DFT results

Task: estimate the TASK on r2SCAN+rVV10 geometries result for 2H-MoSe2 (P63/mmc) substitutionally doped with antimony to 3.2×10²⁰ cm⁻³ (1% of the selenium sites) (bulk layered crystal, periodic array of neutral dopants, at the undoped r2SCAN+rVV10 lattice, no spin-orbit coupling) (remark: the same calculation in HSE06 missed its lab check).
Answer: hole optical effective mass along c from the rigid bands of the pristine host at equal carrier density 1.13 m_e and conductivity effective mass perpendicular to c for the undoped host with rigid bands at the same hole concentration 0.826 m_e

Q: What does LAK on r2SCAN geometries give for α-Ga2O3:H (R-3c) with 1.04% of O replaced by H (6.5 × 10^20 cm^-3) (periodic array of neutral dopants, at the undoped r2SCAN lattice, no spin-orbit coupling) (remark: the same calculation in HSE06 missed its lab check)?
A: The optical effective mass for E ∥ c (pure host, rigid bands, equal electron count) is 0.389 m_e and the basal-plane (⊥ c) electron conductivity mass of the pristine host under equivalent rigid-band n-type doping is 0.371 m_e.